r²SCAN run on monoclinic Mg2Fr4Se3O (space group Cm) finished: average distance from the O site to its 2 nearest neighbors = 1.941 Å
rVV10 run on monoclinic C10H8N2O2 (space group P2_1/c) finished: average distance from the O site to its 2 nearest neighbors = 1.390 Å